- a-SiO2 terminated by OH at an areal density of 4.1 nm⁻², band of the N-C stretch of CH3 bonded to N (mixed with the N-C stretch of CH2 bonded to C and N; skeletal bend at Hf bonded to three N and O; the highest in wavenumber of 3 such; one mode per cell) at the reacting site after the step O-H* + Hf(NEtMe)4 → O-Hf(NEtMe)3* + HNEtMe, 1.5 nm² surface cell: rev-vdW-DF2 (remark: such values missed their lab check in r2SCAN+rVV10; one small patch, and a learned potential made the glass; the product may have lower forms) band position (harmonic approximation) 1150 cm⁻¹
- (2×1)-reconstructed Si(100) surface with each dimer capped by one OH and one H and all OH on the same side of the row, band of the antisymmetric Si-O stretch of O bonded to two Si (one mode per cell) at the reacting site after the step O-H* + SiMe3(NMe2) → O-SiMe3* + HNMe2, 1.2 nm² surface cell: rev-vdW-DF2 (remark: the product may have lower forms) band position (harmonic approximation) 984 cm⁻¹
- beta-Si3N4 (P63/m), C on N's site next to C on Si's site, charge 0, Cs symmetry, local vibrational mode: the 3rd highest of 3, in a phonon gap: RPBE at r2SCAN's lattice (remark: its lab check passed, but had no case like this; may lie within the host's longitudinal optical band) harmonic wavenumber ν̃ 754 cm⁻¹
- hydroxylated α-Al2O3(0001) (15.3 bridging OH/nm²), band of the Al-O stretch of OH bonded to two Al (mixed with the motion of the slab's own bonds; one mode per cell) at the reacting site after the step O-H* + SiCl4 → O-SiCl3* + HCl, 1.4 nm² surface cell: GGA-PBEsol (remark: such values missed their lab check in r2SCAN+rVV10; the product may have lower forms; less sure, as it couples to atoms that were held) band position (harmonic approximation) 669 cm⁻¹
- GaN, N–Ge complex (N_i–Ge_Ga), charge 0, Cs symmetry, local vibrational mode: the 5th highest of 5, in a phonon gap: r²SCAN (remark: its lab check passed, but had no case like this) harmonic wavenumber ν̃ 372 cm⁻¹, harmonic wavenumber after ¹⁴N → ¹⁵N isotopic substitution at the defect N atom 368 cm⁻¹
- gaseous ScHCl2, name: dichlorohydridoscandium: ωB97X-D3(BJ) ω_harm (mode 1 of 6, numbered by increasing wavenumber) 95 cm⁻¹, ω_harm (mode 2 of 6, numbered by increasing wavenumber) 143 cm⁻¹, ω_harm (mode 3 of 6, numbered by increasing wavenumber) 399 cm⁻¹, ω_harm (mode 4 of 6, numbered by increasing wavenumber) 409 cm⁻¹, ω_harm (mode 5 of 6, numbered by increasing wavenumber) 564 cm⁻¹, ω_harm (mode 6 of 6, numbered by increasing wavenumber) 1647 cm⁻¹
- clean (-111) facet of m-HfO2, band of the Mo-O stretch of O bonded to Hf and Mo (the lower in wavenumber of 2 such; one mode per cell) at the reacting site after the step MoO2Cl2 → MoO2Cl* + Cl*, 1.3 nm² surface cell: GGA-PBEsol (remark: such values missed their lab check in r2SCAN+rVV10; the product may have lower forms) band position (harmonic approximation) 828 cm⁻¹
- 4H-SiC, C-on-Si antisite (CSi), 4H polytype, charge 0, C3v symmetry, local vibrational mode: the 2nd highest of 3, 2-fold degenerate, in a phonon gap: RPBE at r2SCAN's lattice (remark: its lab check passed, but had no case like this) harmonic wavenumber ν̃ 709 cm⁻¹